Task: estimate the r2SCAN+rVV10 result for a surface O atom (bonded to 3 Al; 3.7 Å below the adsorbate-free surface's top heavy atom) beside intact adsorbed AlMe3 on amorphous Al2O3 with 7.2 F per nm² (coverage 0.90 per nm²) (remark: one small patch, and a learned potential made the glass; the surface is metastable, as it has a lower form; partly dissociated, with a bond stretched by over 18%; at best metastable, as a reacted form is lower; a bond of the surface opens).
Answer: d$_{min}$(O–Al) 1.78 Å and longest O–Al bond length 1.86 Å